Computed values

- the reaction Ni(Cp)* → Ni(cyclo[CCHCHCHCH])* + H* on Al/Ni-terminated NiAl(110): RPBE//rev-vdW-DF2 (remark: this method puts whole depositions too far uphill) reaction energy (each species adsorbed separately) 1.27 eV
- Ir(CH2CHCH2)(ads) → Ir(CH2CCH2)(ads) + H(ads) on the Ir(211) surface: RPBE//rev-vdW-DF2 (remark: this method puts whole depositions too far uphill) reaction energy (each species adsorbed separately) 0.01 eV
- Ru(CH3)* + O* -> Ru(CH2)* + OH* on Ru (0001): RPBE//rev-vdW-DF2 (remark: this method puts whole depositions too far uphill) reaction energy (each species adsorbed separately) 0.89 eV
- cleavage of oxygen from surface-bound MoO2I, with MoOI and O both staying adsorbed, on Mo3Si(110) terminated by silicon: RPBE//rev-vdW-DF2 (remark: this method puts whole depositions too far uphill) reaction energy (each species adsorbed separately) 0.30 eV
- bare W(110), reaction SiMe2(nOct)(NMe2) → C12H28NSi* + H* (by C-H scission; SiMe2(nOct)(NMe2) = (dimethylamino)dimethyl(octyl)silane), 1.48 nm² cell: RPBE//r2SCAN+rVV10 (remark: not checked against measurements) reaction energy (from the separated reactants to the adsorbed products, with the surface annealed) 0.43 eV
- CC(O)O(ads) → CCO(ads) + O(ads) on the Cu(111) surface: RPBE//rev-vdW-DF2 (remark: not checked against measurements) reaction energy (each species adsorbed separately) -0.78 eV
- uncovered TiN(100) surface, reaction Hf(NMe2)3* → Hf(NMe2)2* + NMe2* (further dissociation; following Hf(NMe2)4 → Hf(NMe2)3* + NMe2*; the grafted Hf is bonded to one N of the surface), in-plane supercell area 1.16 nm²: r2SCAN+rVV10 (remark: not checked against measurements; its electronic state is in doubt) reaction energy (to the product, at the best site found) 1.86 eV
- reaction AlCpCl2* → AlCpCl* + Cl* on Al/Sc-terminated Al3Sc(111): optB88-vdW//rev-vdW-DF2 (remark: this method puts whole depositions too far uphill) reaction energy (each species adsorbed separately) -0.09 eV
- the reaction OSiO* → SiO* + O* on Si-terminated TaSi2(10-12): rev-vdW-DF2 (remark: not checked against measurements; the surface itself rearranges) reaction energy (each species adsorbed separately) -0.29 eV
- cleavage of hydrogen from surface-bound CNH2, with CNH and H both staying adsorbed, on RuAl(100) terminated by aluminum: r2SCAN+rVV10//rev-vdW-DF2 (remark: not checked against measurements) reaction energy (each species adsorbed separately) -0.19 eV
- the reaction Rh(CH3)(CO)2* → Rh(CO)2* + CH3* on Al/Rh-terminated RhAl(110): optB88-vdW//rev-vdW-DF2 (remark: this method puts whole depositions too far uphill) reaction energy (each species adsorbed separately) -0.32 eV
- reaction SiH4* + F* → SiH3* + HF* on Mo/Si-terminated tetragonal MoSi2(110): optB88-vdW//rev-vdW-DF2 (remark: not checked against measurements) reaction energy (each species adsorbed separately) 0.98 eV
- a-SiCN:H (39 at.% H, Si36N22C28H54), reaction Si-H + CH3OH → Si-OCH3 + H2 of one molecule with one Si-H bond, for one typical Si–H bond of length 1.49 Å, with Si bound to 2 H and 2 C and the departing H bound to 1 Si: PBE0-D3(BJ) on r2SCAN+rVV10 geometries (remark: the same calculation in r2SCAN+rVV10 missed its lab check on reaction energies; the glass is a bond-switching model) reaction energy (from the free gas and the empty glass, with the by-product removed to the gas, negative if favourable) -0.85 eV
- reaction Rh(C2H4)2(Cp)* + O* → Rh(C2H4)2* + cyclo[CH(O)CHCHCHCH]* on Rh(211): r2SCAN+rVV10//rev-vdW-DF2 (remark: this method puts whole depositions too far uphill; a pose with a barely broken bond is lower; the slab's lower magnetic state isn't used) reaction energy (each species adsorbed separately) -0.77 eV
- phosphosilicate glass with one P to eight Si (modelled as Si32P4O74), reaction P-O + HCl → P-Cl + H-O of one molecule with one P-O bond, mean over 3 typical bonds: r2SCAN+rVV10 (remark: this method missed its lab check on reaction energies; the glass is a bond-switching model) reaction energy (from the free gas and the empty glass, negative if favourable) 0.68 eV
- OH-terminated amorphous Al2O3 (7.2 OH nm⁻²), reaction O-H* + MoO2Cl2 → O-MoO2Cl* + HCl at a full inhibitor layer of butylphosphonic acid (bound by BuPO3H2 + OH* → PC4H10O3* + H2O; 5.4 per nm²), less one molecule per cell,, in-plane cell area 1.11 nm²: r2SCAN+rVV10 (remark: not checked against measurements; one patch of a glass that a learned potential made; the reference layer relaxed to a lower form; the slab has a lower form) reaction energy (from the separated reactants to the adsorbed products) -0.34 eV, reaction energy (from the separated reactants to the separated products) -0.84 eV
- amorphous SiO2 with 4.1 OH per nm², reaction CCTBA → Co2(CO)5(C6H10)* + CO (CCTBA = dicobalt hexacarbonyl tert-butylacetylene), 1.45 nm² cell: ωB97M-V//r2SCAN+rVV10 (remark: not checked against measurements; its electronic state is in doubt; one patch of a glass that a learned potential made; the slab has a lower form) reaction energy (from the separated reactants to the adsorbed products) 0.13 eV, reaction energy (from the separated reactants to the separated products) 0.40 eV, desorption energy of the gaseous product 0.27 eV
- SiF(a) → F(a) + Si(a) dissociation step on the Mo(321) facet: RPBE//rev-vdW-DF2 (remark: not checked against measurements) reaction energy (each species adsorbed separately) -0.64 eV
- unpassivated, adsorbate-free p(2x2) Ge(100) with asymmetric surface dimers, reaction B2H6 → B2H5* + H*, in-plane cell area 1.28 nm²: rev-vdW-DF2//r2SCAN+rVV10 (remark: not checked against measurements; other bonds change too) reaction energy (from the separated reactants to the adsorbed products) -0.91 eV
- Cl-covered Si(001)-2×1, strained by +1.5% in its plane, reaction Sn (second layer) + Si (top layer) → Sn (top layer) + Si (second layer) (direct exchange between the top two layers; the two bonded atoms swap places directly, with no adatom or vacancy to help), 2.44 nm² cell: rev-vdW-DF2//r2SCAN+rVV10 (remark: not checked against measurements) reaction energy 0.04 eV
- elementary step cyclo-CH(SiH2)CHCHCHCH* → (Cp)* + SiH2* on the Si termination of IrSi(011) (cell axes b < a < c): RPBE//rev-vdW-DF2 (remark: not checked against measurements) reaction energy (each species adsorbed separately) 0.06 eV
- β-Si3N4(0001) with 6.0 OH and 6.0 NH per nm², carrying the product of O-H* + Ru(EtCp)2 → O-Ru(EtCp)* + EtCpH, reaction Ru(EtCp)* + H2 → RuH* + EtCpH, in-plane cell area 1.50 nm²: rev-vdW-DF2//r2SCAN+rVV10 (remark: not checked against measurements; a structure isn't fully relaxed; the slab has a lower form) reaction energy (from the separated reactants to the separated products) 3.61 eV, desorption energy of the gaseous product 3.48 eV
- elementary step CHCHCHCC* → CHCHCH* + C2* on Si-terminated PtSi(011) (b < a < c setting): optB88-vdW//rev-vdW-DF2 (remark: not checked against measurements; the surface itself rearranges) reaction energy (each species adsorbed separately) 1.10 eV
- reaction of adsorbed Mo(NH2)Cl with adsorbed H to produce adsorbed Mo(NH2) and HCl on the Mo/N-terminated (001) surface of β-Mo2N: optB88-vdW//rev-vdW-DF2 (remark: this method puts whole depositions too far uphill; the program warned about an electronic state) reaction energy (each species adsorbed separately) 2.68 eV
- 2×1-reconstructed Si(001), otherwise H-terminated, reaction Cl* + H* → HCl(g) (recombinative desorption) at the two atoms of one dimer (Si-Cl and C-H), in-plane supercell area 2.36 nm²: HSE06-D3(BJ)//r2SCAN+rVV10 (remark: not checked against measurements) reaction energy (to the separated products) 3.29 eV, reaction energy (to the adsorbed products, before desorption) 2.84 eV, desorption energy of the gaseous product 0.44 eV
- hydrogen-passivated Si0.5Ge0.5(100)-2×1 surface with a single H bonded to every dimer atom, etch step (*Si)SiH3 + *Ge-H → *Si + *Ge + SiH4(g) (SiH4 leaving, with a neighbour's H; once the site has reacted with 2 H2), starting coordination of the Si site: 3 H at 1.48, 1.48, 1.49 Å + 1 Si at 2.35 Å, scissile bond 2.35 Å, A_cell = 1.22 nm²: r2SCAN+rVV10 (remark: this method missed its lab check on desorption; may include the relief of strain in an etched pit; one random arrangement of the alloy) reaction energy (to the separated products) 1.43 eV, desorption energy of the gaseous product 0.25 eV
- SiH3CH3* → CH3* + SiH3* step on the Si-terminated ZrSi2(021) slab (bulk axes ordered c < a < b): optB88-vdW//rev-vdW-DF2 (remark: not checked against measurements) reaction energy (each species adsorbed separately) -1.18 eV
- dissociation of adsorbed SiH2I into adsorbed SiH2 and an adsorbed I atom on Si-terminated MnP-type RhSi(011) (axes b < a < c): r2SCAN+rVV10//rev-vdW-DF2 (remark: not checked against measurements) reaction energy (each species adsorbed separately) -0.01 eV
- dissociation of adsorbed SiI into adsorbed I and adsorbed Si on the Si-terminated NiSi2(111) surface: RPBE//rev-vdW-DF2 (remark: not checked against measurements) reaction energy (each species adsorbed separately) -0.46 eV
- pristine Co(0001), reaction butanal → C4H7O* + H* (by C-H scission), in-plane cell area 0.84 nm²: RPBE//r2SCAN+rVV10 (remark: not checked against measurements) reaction energy (from the separated reactants to the adsorbed products) -0.05 eV
- hydrogen-passivated Si(100)-2×1 surface with one hydrogen atom on each dimer atom, etch step (*Si)2(*SiH)CH + F2(g) → (*Si)2CHF + *SiHF (F2 breaking the C-Si dimer bond; C in place of the reacting Si atom), A_cell = 1.18 nm²: rev-vdW-DF2//r2SCAN+rVV10 (remark: not checked against measurements; the product probably lies well above its usual form) reaction energy (from the separated reactants to the product) -6.02 eV
- Cl loss from CH3Cl* to give CH3* and Cl* on the Si-terminated (210) facet of HfSi (axis convention b < c < a): optB88-vdW//rev-vdW-DF2 (remark: not checked against measurements) reaction energy (each species adsorbed separately) -1.33 eV